{"compound": "AgZr2Se4", "space_group": "P2/m", "method": "r²SCAN+rVV10", "net moment [μB per atom]": 0.0}
{"compound": "hexagonal CaPd3Si2", "space_group": "P6/mmm, hexagonal", "method": "r2SCAN meta-GGA", "net moment [μB per atom]": 0.0}
{"compound": "trigonal Pb2FeIF6", "space_group": "P321, trigonal", "method": "r²SCAN+U", "net moment [μB per atom]": 0.0}
{"compound": "rhombohedral Cs2RuO4Cl2", "space_group": "R3m, rhombohedral", "method": "r2SCAN meta-GGA", "net moment [μB per atom]": 0.0}
{"compound": "triclinic Li10Ge5IrO18", "space_group": "P1, triclinic", "method": "r2SCAN meta-GGA", "net moment [μB per atom]": 0.0}
{"compound": "orthorhombic ZrNb2NiB4", "space_group": "Pmmm, orthorhombic", "method": "r2SCAN meta-GGA", "net moment [μB per atom]": 0.0}
{"compound": "skutterudite Co2Ge3Te3", "space_group": "R-3, rhombohedral", "method": "r2SCAN meta-GGA", "net moment [μB per atom]": 0.0}
{"compound": "tetragonal Ca2GeSiN4", "space_group": "I-4, tetragonal", "method": "r2SCAN meta-GGA", "net moment [μB per atom]": 0.0}
{"compound": "orthorhombic BaEr3O4N", "space_group": "Cmc2_1, orthorhombic", "method": "GGA-PBE", "remark": "4f moments left out", "net moment [μB per atom]": 0.0}
{"compound": "orthorhombic ZnFe5O8", "space_group": "P222_1, orthorhombic", "method": "r²SCAN+U", "net moment [μB per atom]": 0.3, "experiment": "Zn0.5Fe2.5O4 (alloy, spinel, Fd-3m): saturation moment per atom = 0.829 μB"}
{"compound": "Li3MnC", "space_group": "P3m1", "method": "r2SCAN meta-GGA", "net moment [μB per atom]": 0.4}
{"compound": "orthorhombic CrFe2Ge2Sb", "space_group": "Amm2, orthorhombic", "method": "r2SCAN meta-GGA", "net moment [μB per atom]": 1.1}
{"compound": "rhombohedral Ba3Cr2S6", "space_group": "R-3m, rhombohedral", "method": "r2SCAN meta-GGA", "net moment [μB per atom]": 0.0}
{"compound": "trigonal Ca6Pb2Sn", "space_group": "P-3m1, trigonal", "method": "GGA-PBE", "net moment [μB per atom]": 0.0}
{"compound": "monoclinic InAl3O6", "space_group": "Cm, monoclinic", "method": "r2SCAN meta-GGA", "net moment [μB per atom]": 0.0}
{"compound": "rhombohedral K2Na8O5", "space_group": "R-3m, rhombohedral", "method": "r²SCAN+rVV10", "net moment [μB per atom]": 0.0}
{"compound": "orthorhombic FeRuP", "space_group": "Pnma, orthorhombic", "method": "r2SCAN meta-GGA", "net moment [μB per atom]": 1.0}
{"compound": "tetragonal BaAg2SiS4", "space_group": "I-42m, tetragonal", "method": "r2SCAN meta-GGA", "net moment [μB per atom]": 0.0}
{"compound": "rhombohedral LaCu3Se3", "space_group": "R-3, rhombohedral", "method": "r²SCANh", "net moment [μB per atom]": 0.0}
{"compound": "orthorhombic LuIrGa2", "space_group": "Cmcm, orthorhombic", "method": "r2SCAN meta-GGA", "net moment [μB per atom]": 0.0}
{"compound": "CsLiTe2", "space_group": "I4/mcm", "method": "r2SCAN meta-GGA", "net moment [μB per atom]": 0.0}
{"compound": "rhombohedral Ca3FeO4", "space_group": "R-3m, rhombohedral", "method": "HSE06 hybrid DFT", "net moment [μB per atom]": 0.5}
{"compound": "dolomite-type CaFe(CO3)2", "method": "r2SCAN meta-GGA", "net moment [μB per atom]": 0.0}
{"compound": "cubic MnCo3N", "space_group": "Pm-3m, cubic", "method": "r2SCAN meta-GGA", "net moment [μB per atom]": 1.7}
{"compound": "tetragonal RbBePS4", "space_group": "I-4, tetragonal", "method": "r²SCAN+rVV10", "net moment [μB per atom]": 0.0}
{"compound": "monoclinic LiTi2V2O6", "space_group": "C2, monoclinic", "method": "r2SCAN meta-GGA", "net moment [μB per atom]": 0.1}
{"compound": "tetragonal EuYF5", "space_group": "P4/nbm, tetragonal", "method": "r2SCAN meta-GGA", "remark": "the magnetic order is undecided", "net moment [μB per atom]": 1.0}
{"compound": "BiTaO4", "space_group": "I41/a", "method": "r²SCANh", "net moment [μB per atom]": 0.0}
{"compound": "hexagonal GdMo2BeB5", "space_group": "P6_3/mmc, hexagonal", "method": "r2SCAN meta-GGA", "net moment [μB per atom]": 0.0}
{"compound": "Cs3PtI", "space_group": "Pm-3m", "method": "r²SCAN+rVV10", "net moment [μB per atom]": 0.0}
{"compound": "rock-salt aluminum nitride", "method": "GGA-PBE", "net moment [μB per atom]": 0.0}
{"compound": "RbGdO2", "space_group": "R-3m", "method": "GGA-PBE", "net moment [μB per atom]": 0.0}